Formula, Space group, Case, Theory, Result
PbxHg1−xTe (x = 0.933), "Fm-3m, cubic", randomly mixed alloy, r2SCAN+rVV10, volume 33.8 Å³/atom
AlxGa1−xN (x = 0.633), "P6_3mc, hexagonal", randomly mixed alloy, r²SCAN, mean nearest neighbour distances (Al–N) 1.89 Å; mean nearest neighbour distances (Ga–N) 1.94 Å